Computed values

Crystal	Space group	Method	Calculated VBM–CBM gap [eV]
Li₁₁Si₆As₅Te₂₂	C2	HSE06	1.4
ilmenite TiNiO₃	-	r2SCAN+U	3.3